According to r2SCAN+U, Ba2CuTeO6 in P-1, no. 2 has a largest atomic moment of 0.69 μB, a magnetisation of 0.00 T and a lead of parallel spins over the best other order of -7.3 meV per magnetic atom.
At the r²SCAN level, KFeS2 in P21/c shows a largest atomic moment of 3.32 μB, a magnetisation of 0.00 T and a lead of parallel spins over the best other order of -564.4 meV per magnetic atom. As measured, KFeS2 (phase not stated) has an ordered moment of 2.43 μB (single crystal, for Fe, 4.2 K, neutron diffraction).
At the r2SCAN+U level, Li2NiFeO4 in P2/m (remark: the magnetic order is undecided) shows a largest atomic moment of 3.94 μB, a magnetisation of 0.99 T, a size of the spin polarisation at Fermi level of 100 % and a lead of parallel spins over the best other order of 3 meV per magnetic atom.
According to r2SCAN+U, NbWO5 in P4/n, no. 85 has a largest atomic moment of 0.32 μB, a magnetisation of 0.00 T and a lead of parallel spins over the best other order of -33 meV per magnetic atom.
At the r2SCAN+rVV10 level, Ca2ZrNbO6 in P21/c shows a largest atomic moment of 0.36 μB, a magnetisation of 0.00 T, a size of the spin polarisation at Fermi level of 0.00 % and a lead of parallel spins over the best other order of -8 meV per magnetic atom.
At the r2SCAN+U level, Ta2V4O9 in P-1, no. 2 shows a largest atomic moment of 2.09 μB, a magnetisation of 0.00 T and a lead of parallel spins over the best other order of -217 meV per magnetic atom.
At the r²SCAN level, LuNi7O12 in Im-3 shows a largest atomic moment of 0.92 μB, a magnetisation of 0.45 T, a size of the spin polarisation at Fermi level of 53 % and a lead of parallel spins over the best other order of 5 meV per magnetic atom.
According to r2SCAN+U, CrTiNbO6 in P-421m, no. 113 (remark: the magnetic order is undecided) has a largest atomic moment of 2.43 μB, a magnetisation of 0.36 T and a lead of parallel spins over the best other order of 0.0 meV per magnetic atom.
At the r2SCAN+U level, Ca2NbMoO6 in P21/c, no. 14 shows a largest atomic moment of 1.68 μB, a magnetisation of 0.00 T and a lead of parallel spins over the best other order of -22 meV per magnetic atom.
According to r²SCAN, ScMg2Ti4C2 in R-3m (remark: the magnetic order is undecided) has a largest atomic moment of 0.46 μB, a magnetisation of 0.00 T, a size of the spin polarisation at Fermi level of 0.00 % and a lead of parallel spins over the best other order of -1 meV per magnetic atom.
According to r2SCAN+U, CuTiO3 in P21/c, no. 14 has a largest atomic moment of 0.67 μB, a magnetisation of 0.00 T and a lead of parallel spins over the best other order of -20 meV per magnetic atom.
At the r²SCAN level, CuSc6N4 in I4/mmm, no. 139 (remark: the magnetic order is undecided) shows a largest atomic moment of 0.09 μB, a magnetisation of 0.07 T and a size of the spin polarisation at Fermi level of 6 %.